DFT results

Formula; Case; Theory; Remark; Result
one Al interstitial in hydrogenated amorphous silicon carbide, a-SiC:H, at 42% H; charge +1, mean over cells; r2SCAN; the glass is a bond-switching model; "total spin magnetic moment at the initial NEB endpoint 0 μB; NN distance of Al (initial state, IS, of the migration path) 1.60 Å; network deformation energy of the glass in the initial configuration of the diffusion hop 4.70 eV"
one La interstitial in hydrogenated amorphous silicon carbide, a-SiC:H, at 42% H; charge +1, mean over cells' lowest sites; r2SCAN; the glass is a bond-switching model; net spin moment 0 μB
N vacancy near the Si3N4/Al0.25Ga0.75N interface, polar faces of Al0.25Ga0.75N; 5.8 Å into the Al0.25Ga0.75N from interface 2, the N face, (000-1), of Al0.25Ga0.75N against Si3N4, at a site bonded to 2 Al + 2 Ga; HSE06; one site in one model; "total spin magnetic moment (q = +3) 0.00 μB; minimum gallium–gallium separation across the vacancy in the +3 charge state 3.89 Å"
V_Si near the interface of 4H-SiC with SiO2 on both polar c-plane faces; 1.3 Å into the 4H-SiC from interface 2, the C face, (000-1), of 4H-SiC against SiO2, at a site bonded to 4 C; HSE06; "one site in one model; the defect moves or rebonds away from this site"; "total spin magnetic moment (q = +2) 0.00 μB; minimum carbon–carbon separation across the vacancy in the +2 charge state 1.50 Å"
near-interfacial nitrogen vacancy in the Al2O3/GaN(0001) system; 3.5 Å into the GaN from interface 2, the N face, (000-1), of GaN against Al2O3, at a site bonded to 4 Ga; HSE06; one site in one model; "total spin magnetic moment (q = +2) 1 μB; minimum gallium–gallium separation across the vacancy in the +2 charge state 3.44 Å; largest Hirshfeld-projected spin on any one atom, an Ga atom, charge state +2 0.17 μB"
H_i near the a-SiO2/a-InGaZnO4 interface; 4.0 Å into the amorphous InGaZnO4 from interface 2, bonded to 1 O at charge +1, bonded to 1 Ga at charge -1; HSE06; one site in one model; "total spin magnetic moment (q = 0) 1 μB; net atomic charge on the H atom from IAO population analysis, charge state 0 -0.04 e; largest Hirshfeld-projected spin on any one atom, an H atom, charge state 0 0.44 μB"
Fe interstitial impurity inside a free-standing trigonal-prismatic (2H) MoTe2 monolayer; -; HSE06; "the spin is unsure; such sites, shapes and spins missed their lab check"; total magnetic moment (spin only) in charge state -1 3 μB
an O vacancy with added N near the interface of amorphous HfO2 on amorphous In2O3; 2.4 Å into the amorphous In2O3 from interface 1; HSE06; one site in one model; "total spin magnetic moment (q = +1) 0.00 μB; shortest bond length of the N atom, to O, charge state +1 1.483 Å; net atomic charge on the N atom from IAO population analysis, charge state +1 -0.57 e"
vacant O site near the interface of SiO2 on the (001) surface of Si0.5Ge0.5 strained to Si; 2.7 Å into the amorphous SiO2 from interface 1, at a site bonded to 2 Si; HSE06; one site in one model; "total spin magnetic moment (q = +1) 1 μB; minimum silicon–silicon separation across the vacancy in the +1 charge state 4.36 Å; largest Hirshfeld-projected spin on any one atom, an Si atom, charge state +1 0.68 μB"
Ti adatom at the Se surface of suspended single-layer Janus 2H-MoSSe; -; HSE06; "the same atoms are lower as another defect; such sites, shapes and spins missed their lab check"; "total magnetic moment (spin only) in charge state -1 5 μB; minimum Ti–Se distance for defect charge -1 2.45 Å; Δz of Ti above the outermost atomic plane (q = -1) 1.53 Å; Bader charge of the Ti atom in charge state -1 0.94 e"
Si dangling bond (backed by two Si and one O) with P in place of the Si near the interface of SiO2 on Si(001); 1.3 Å into the Si from interface 1; HSE06; one site in one model; "total spin magnetic moment (q = 0) 0.00 μB; shortest bond length of the P atom, to O, charge state 0 1.636 Å; net atomic charge on the P atom from IAO population analysis, charge state 0 0.36 e"
Se on W's site in free-standing monolayer WSSe (Janus 2H); -; HSE06; such sites, shapes and spins missed their lab check; "total magnetic moment (spin only) in charge state +1 1 μB; total magnetic moment (spin only) in charge state -1 1 μB; total magnetic moment (spin only) in charge state -2 0.0 μB"
near-interface V_O, monoclinic ZrO2(001) on amorphous SiO2; 4.9 Å into the amorphous SiO2 from interface 1, at a site bonded to 2 Si; HSE06; one site in one model; "total spin magnetic moment (q = 0) 0.00 μB; minimum silicon–silicon separation across the vacancy in the 0 charge state 2.50 Å"
Zn vacancy containing 2 extra H near the interface of an amorphous HfO2 film on amorphous InGaZn4O7; 2.2 Å into the amorphous InGaZn4O7 from interface 1; HSE06; "one site in one model; the passivant doesn't stay bonded at the defect; the defect moves or rebonds away from this site"; total spin magnetic moment (q = +4) 0.00 μB
O-vacancy defect with NH added, near the a-Al2O3/a-InGaZnO4 heterointerface; 1.5 Å into the amorphous InGaZnO4 from interface 1; HSE06; one site in one model; total spin magnetic moment (q = 0) 0.00 μB
V_O with 2 added F near the a-HfO2/a-InGaZnO4 interface; 0.0 Å into the amorphous HfO2 from interface 1; HSE06; one site in one model; total spin magnetic moment (q = +2) 0.00 μB